RPBE//rev-vdW-DF2 predicts that SiH₃CH₃* → CH₃* + SiH₃* on Ni-precovered, Si-terminated NiSi₂(111) (15.6 Ni/nm²) (1.15 nm² cell) (remark: it binds differently on the clean surface) has a change in transition-state energy from the clean surface, with both energies relative to the gas of -1.92 eV.

r²SCAN gives an O atom (bonded to 3 Ga; 3.50 Å from the defect) at an O vacancy (charge +2; the missing O was bonded to 1 In, 2 Ga and 1 Zn; nearest metals In at 2.1 Å, Zn at 2.3 Å, Ga at 2.4 Å, Ga at 2.4 Å and In at 2.8 Å) in amorphous In-Ga-Zn oxide (In:Ga:Zn = 1:3:2) (remark: such values missed their lab check; a learned potential made the glass) a ¹⁷O NMR quadrupolar coupling parameter C_Q of 4.81 MHz and an asymmetry parameter η of the electric field gradient tensor of 0.39.

r²SCAN gives an H atom (neighbours Ga at 1.56 Å (which has 4 O), In at 2.09 Å (5 O); nearest O at 2.45 and 2.45 Å) at interstitial H (charge -1; as H on metal; nearest metals Ga at 1.6 Å, In at 2.1 Å, Ga at 3.0 Å, Ga at 3.1 Å and Ga at 3.4 Å) in amorphous indium-gallium oxide (2:1 In:Ga) (remark: such values missed their lab check, which had only other elements; a learned potential made the glass; usually not the lowest form at this charge) a ²H C_Q of 0.095 MHz and an asymmetry parameter η of the electric field gradient tensor of 0.08.

harmonic transition-state theory on optB88-vdW//rev-vdW-DF2 predicts that the reaction Al(CH3CH(CH2)CH3)3Cl* → Al(CH3CH(CH2)CH3)3* + Cl* on Al/Cu-terminated η2-CuAl(001) (axes b < c < a) (remark: the same calculation in rev-vdW-DF2 missed its lab check on barriers; a pose with a barely broken bond is lower) has a log10 kb (s⁻¹ per site, unit coverages) at 300 °C of 6.9.

r²SCAN+rVV10 gives a supported Mn_4 cluster on bare InP(110) (lowest heaped or upright form) (remark: an atom lies within the surface; its magnetic state differs between methods) a smallest Mn-Mn separation within the cluster of 2.79 angstrom, a min. distance to a surface phosphorus atom of 2.38 angstrom, a total Bader charge of the cluster of 3.28 e, a Σm_Hirshfeld over the cluster atoms (spin only) of 8.6 Bohr magnetons and an energy to detach the cluster from the support with its shape held frozen (positive if bound) of 9.62 eV.

LAK ΔSCF on r²SCAN geometries predicts that an O atom (bonded to 1 Si at 1.61 Å and 1 Ti at 1.89 Å with an angle of 116°; 4.2 Å from the defect's centre; 1.9 Å into the amorphous SiO2 from the electrode's outer plane) at La on Si's site (2.9 Å into the amorphous SiO2 from the electrode's outer plane) in a stack of amorphous SiO₂ film with TiN(001) top and bottom electrodes and 1.7 × 10¹⁴ cm⁻² of extra oxygen (remark: atoms' shifts narrowly missed their lab check; one small model of the interface; atoms move off their sites) has a defect-induced shift in the O 1s binding energy of the same atom of -2.74 eV.

r²SCAN gives substitutional Mg on the Nb site in amorphous Ni₆₀Nb₄₀ (mean over sites) (remark: not checked against measurements; a learned potential made the glass; only 2 sites gave a value; sites were chosen for an easy hop of the host's atom) an E_bind to an adjacent Nb vacancy (> 0 for attraction) of 0.00 eV and a migration barrier into a neighboring Nb vacancy of 0.32 eV.

RPBE at r²SCAN's lattice gives Mg on Hf's site next to S on O's site in monoclinic HfO2 (P21/c) (charge +4, at a 3-fold site of O, C1 symmetry, local vibrational mode: the 2nd highest of 2) (remark: its lab check passed, but had no case like this) a harmonic frequency of 955 cm⁻¹.

r²SCAN-D4//ωB97X-D3(BJ) predicts that the gas-phase dissociative electron attachment e⁻ + ScEt2(OH) → ScEt2⁻ + OH (remark: not checked against measurements) has a thermochemical threshold at 0 K of 4.88 eV.

r²SCAN+rVV10 gives polar orthorhombic (Pca21) Hf₀.₅Zr₀.₅O₂ with Lu on 6.25% of the cation sites and compensating vacancies on 1.56% of the O sites ((001) film at 0% biaxial strain, one quasi-random Hf15Zr15Lu2O63 cell, uniform polarization reversal with the polar and spacer layers swapping roles) (remark: this method missed its lab check; real films switch at far lower fields) an intrinsic coercive field for forward switching, from the steepest slope of the energy path of 11.0 MV/cm and an Ec (intrinsic, max. path slope, backward) of 9.6 MV/cm.

RPBE-D3//r²SCAN+rVV10 gives NH₂ over fluorinated c-In₂O₃(111) (bixbyite, 3.4 F_br per nm²) (coverage 0.56 per nm², intact) (remark: not checked against measurements) an energy of adsorption, negative when adsorption is favorable of -0.91 eV.

HSE06 on r²SCAN geometries predicts that an O atom (bonded to 1 In, 1 Ga and 1 Zn; to 2 In, 1 Ga and 1 Zn without the defect; 3.21 Å from the defect) at an O vacancy (charge +2; the missing O was bonded to 1 In and 1 Ga; nearest metals In at 2.3 Å, Zn at 2.9 Å, Ga at 3.1 Å, In at 3.2 Å and In at 3.3 Å) in a-InGaZnO₄ model prepared by cooling at 3 K/ps (remark: such values missed their lab check; a learned potential made the glass; includes a lasting rearrangement of the glass; the sign means little, as η is near 1) has a ¹⁷O NMR quadrupolar coupling parameter C_Q of -4.01 MHz.

PBEsol predicts that interstitial O next to a vacancy of Sc in Al3Sc (Pm-3m) (remark: not checked against measurements) has a defect formation energy relative to the lowest-energy O site at the Al-rich limit where a native defect becomes spontaneous of 0.00 eV, a defect formation energy relative to the lowest-energy O site at the Sc-rich limit where a native defect becomes spontaneous of 2.34 eV and a formation energy above that of the most favorable O site, for chemical potentials at the middle of their allowed range of 1.08 eV.

r²SCAN molecular dynamics predicts that a PKA on the Ga sublattice of GaSb (F4̄3m) (bonded to 4 Sb, 144-atom cell at 0 K, kicked about 3° off [110], 38° from pointing at a bonded neighbour, on a line that passes 0.2 Å from the Ga atom 4.3 Å ahead) has a maximum kinetic energy of any atom other than the PKA at a recoil energy of 6.91 eV of 1.4 eV, a maximum kinetic energy of any atom other than the PKA at a recoil energy of 7.57 eV of 1.5 eV and a maximum kinetic energy of any atom other than the PKA at a recoil energy of 8.29 eV of 1.6 eV.

RPBE gives a single sulfur atom on the (100) face of copper (remark: not checked against measurements) an adsorption energy relative to the free atom (negative = bound) of -4.467 eV.

r²SCAN+rVV10 with HSE06 band edges predicts that manganese replacing indium (Mn_In) in AlIn₃As₄ (P4̄3m) (an ordered alloy) (remark: not converged with the cell's size; spin-orbit coupling matters here, and is left out; less sure for a partly filled d or f shell; this method missed its lab check) has an E(0/-) - E_VBM of 0.31 eV and an E_CBM - E(0/-) of 0.73 eV.